Compound	Space group	Method	Remark	Energy relative to the composition-weighted average of MgSiO<sub>3</sub> and MgTiO<sub>3</sub> in their R3c forms [meV/atom]
Mg<sub>2</sub>TiSiO<sub>6</sub>	R3	r2SCAN	doubtful: it includes the strain energy of another functional's geometry	-3.427